Simulation summary

Calculations on the aqueous cleavage of the Si-H bond of SiF3-H by F⁻ (3 further explicit waters, etchant at 1 mol/L, an alternative to the lowest path found, associative path) with PBE0-D3(BJ)/SMD//B3LYP-D4 (remark: this method missed its lab check; rough, as a constrained structure stands in for a saddle) yield a Gibbs energy barrier at 25 °C (largest rise from the reactants or any minimum reached first) of 75.4 kJ/mol.

With ωB97M-V/SMD//B3LYP-D4, we obtain for the aqueous oxidation of the Si-H bond of Si(OSiH3)2(SiH3)-H (a cluster model of silicon's native oxide) by HO2⁻ (reactants plus 3 explicit H2O, etchant conc. 1 M, multistep oxidative route) (remark: this method missed its lab check) a Gibbs energy barrier at 25 °C (largest rise from the reactants or any minimum reached first) of 57.1 kJ/mol, a log10 of the Eyring rate per bond in s⁻¹ (25 °C, 1 mol/L of etchant) of 2.8 and a log10 of the second-order Eyring rate constant per bond in L mol⁻¹ s⁻¹ (25 °C, dilute limit) of 4.3.